Computed values

## Hf5CN4(110) (I4/m, No. 87), d_slab = 5.1 Å
vdW-DF-cx results
electron work function: 2.41 eV

## MoSeTe (P6_3mc, No. 186), two-dimensional crystal, 4 layers thick
DFT (PBE) results
remark: doubtful
electron work function: 3.43 eV